Simulation summary

## GaPb5STe5 (space group P1), close pair
PET-MAD-S 1.6 (machine-learned potential) results
energy change ΔE on forming the pair from isolated defects: 0.179 eV

## ordered In₀.₅Al₀.₅Se (space group Cc, monoclinic), (010) face, t_film = 4.3 Å
LDA results
remark: doubtful: it includes the strain energy of another functional's geometry
surface formation energy: 0.5 J/m2

## TiIrZn2 (space group F-43m), (110) surface, 6.5 Å film
r²SCAN results
remark: doubtful: the cell's symmetry or starting geometry may have kept it from a lower structure
electron work function: 4.5 eV

## In₃SbSe₂ (space group I4/mmm, tetragonal), neutral V_Sb defect, 30-atom simulation cell
r²SCAN results
average outward displacement of the defect's nearest neighbors: -0.072 Å
displacement d_max of the most displaced host atom: 0.461 Å

## Sr2Bi2O2Te3 (space group C2/m), neutral O vacancy, 27-atom cell
GW (G0W0@PBEsol) results
theoretical largest gap near E_F: 1.019 eV
theoretical E_LUMO − E_HOMO: 1.019 eV

## Au₅Ca₄Si₃ (space group Cm, monoclinic), neutral V_Ca defect (next to 7 Au, 4 Ca and 5 Si), 36-atom simulation cell
GGA-PBEsol results
remark: doubtful: the average over energy may be far from the value at the Fermi level itself, and can even change the other way
D(E) averaged from about 0.4 eV below to about 0.4 eV above E_F: 0.370 states/eV per atom

## ordered W₀.₅Mo₀.₅SeTe (space group C2/m, monoclinic)
PET-OMAD-S (machine-learned potential) results
remark: doubtful: it includes the strain energy of another functional's geometry
E_f: -0.4 eV atom⁻¹

## Ir₃Mn (space group P6₃/mmc, hexagonal)
PET-OMat-S (machine-learned potential) results
remark: not the ground state
K_0: 209 GPa

## SnPb₃Se₄ (space group I4/mmm, tetragonal), neutral Liᵢ defect, 32-atom simulation cell
HSE results
theoretical E_LUMO − E_HOMO: 0.000 eV

## Cs2PdBi2 (space group C2/c), Rb substituting for Cs (18-fold site), 1 in 12
r²SCAN results
substitution energy E_sub: 0.2 eV

## Hf₃SrAs₄ (space group P6₃/mmc, hexagonal), neutral V_As defect (next to 3 Hf and 3 Sr), 48-atom simulation cell
HISS results
D(E) averaged from about 0.4 eV below to about 0.4 eV above E_F: 0.293 states/eV per atom

## Hf₂VSeS₅ (space group Cm, monoclinic)
PBEsol+DMFT results
largest screened d-shell local moment in the paramagnetic phase: 1.073 Bohr magnetons
maximum short-time (τ = 0) d-shell moment: 1.936 Bohr magnetons
mass enhancement m*/m: 2.079

## IrZnGa (space group P-62m)
HSE results
D(E) averaged from about 0.2 eV below to about 0.2 eV above E_F: 0.295 states/eV per atom

## LiCu2TaSe4 (space group P-42m)
GW (G0W0@r²SCAN) results
theoretical E_g: 2.5 eV

## BiPd₂Ca₂ (space group P4/mbm, tetragonal)
GGA-PBEsol results
D(E) averaged from about 0.2 eV below to about 0.2 eV above E_F: 0.429 states/eV per atom
Hill shear modulus: 24.85 GPa
VRH Young's modulus: 66.04 GPa
C11: 96.46 GPa
C12: 51.76 GPa
C13: 53.31 GPa

## Al₃NiRu₂ (space group P4/mmm, tetragonal), (110) face, t_film = 4.2 Å
GGA-PBEsol results
electron work function: 4.8 eV

## Cs2AgFeCl6 (space group Fm-3m), (110) surface, 10.7 Å film
r²SCAN+rVV10 results
remark: not the ground state; doubtful: it includes the strain energy of another functional's geometry
surface formation energy: 0.3 J/m2

## InZn₂Sc₃ (space group P4/mmm, tetragonal)
mBEEF results
D(E) averaged from about 0.4 eV below to about 0.4 eV above E_F: 0.687 states/eV per atom

## Sn₃FeLa (space group I4mm, tetragonal)
r²SCAN results
cell parameter a: 4.689 Å
unit-cell parameter c: 10.90 Å

## Ga₂Zn₃Ag₂ (space group C2/m, monoclinic), (001) face, t_film = 19.6 Å
r²SCAN results
surface formation energy: 0.7 J/m2

## AgYMg₂ (space group Imm2, orthorhombic)
GGA-PBEsol results
D(E) averaged from about 0.4 eV below to about 0.4 eV above E_F: 0.582 states/eV per atom
Hill shear modulus: 26.75 GPa
VRH Young's modulus: 69.29 GPa
ν_VRH: 0.295
longitudinal sound speed in the polycrystalline material: 4.417 km s⁻¹
polycrystalline shear wave velocity: 2.381 km s⁻¹

## ordered In₂.₅Ga₀.₅AlNP₃ (space group Cm, monoclinic)
GGA-PBEsol results
E_f: -0.2 eV atom⁻¹

## ZnMoZrHf (space group F4̄3m, cubic), neutral V_Mo defect, 32-atom simulation cell
HSEsol results
D(E) averaged from about 0.4 eV below to about 0.4 eV above E_F: 0.649 states/eV per atom

## Rh₂WMg (space group P4/mmm, tetragonal)
r²SCAN results
D(E) averaged from about 0.4 eV below to about 0.4 eV above E_F: 0.571 states/eV per atom